{"compound": "SrAl2S4", "space_group": "Cccm", "method": "DFT (r2SCAN)", "static dielectric constant": 8.0}
{"compound": "BaLaAlO4", "space_group": "P212121", "method": "DFT (r2SCAN)", "remark": "signs depend on the cell's orientation", "piezoelectric constant d14 [pC/N]": -1.3, "piezoelectric constant d25 [pC/N]": -1.9, "piezoelectric constant d36 [pC/N]": -0.2}
{"compound": "Bi2WO4(TeO3)2", "space_group": "C2/c, no. 15", "system": "hole carriers", "method": "HSE06+SOC", "peak thermoelectric power factor per relaxation time at 300 K [×10¹⁰ W/(m K² s)]": 7.2, "peak thermoelectric power factor per relaxation time at 600 K [×10¹⁰ W/(m K² s)]": 12, "peak thermoelectric power factor per relaxation time at 900 K [×10¹⁰ W/(m K² s)]": 14}
{"compound": "HfIr3B4", "space_group": "P63/m, no. 176", "system": "hole carriers", "method": "r²SCAN+SOC", "remark": "The undoped crystal's own electrons and holes change the coefficient by 10 μV/K or more up to 10²¹ per cm³ at 300 K, up to 10²¹ at 600 K and up to 10²¹ at 900 K, and the second set's often at heavier doping and lower temperature too. Those values, of which some even have their sign reversed, hang on the overlap, and on giving electrons and holes the same relaxation time. r2SCAN can close a real gap. HSE06 gives these bands no gap", "thermoelectric power at 300 K and a carrier density of 1e+18 cm⁻³ [μV/K]": 0, "thermoelectric power at 300 K and a carrier density of 1e+19 cm⁻³ [μV/K]": 0, "thermoelectric power at 300 K and a carrier density of 1e+20 cm⁻³ [μV/K]": 0, "thermoelectric power at 300 K and a carrier density of 1e+21 cm⁻³ [μV/K]": -7}